Simulation summary

## PbInCl3 in R3c
r²SCAN results
conduction-band effective mass: 1.30 m0

## LiGaSi2N4 in Pc
r²SCAN results
conduction-band effective mass: 0.38 m0

## rocksalt quicklime
r²SCAN results
conduction-band effective mass: 0.57 m0
expt.: CaO (phase not stated): electron mass = 0.68 m_e (700 to 800 K, polaron, Hall mobility)

## Tl2MnVBr6 in P2_1/c
r2SCAN+U+rVV10 results
conduction-band effective mass: 0.96 m0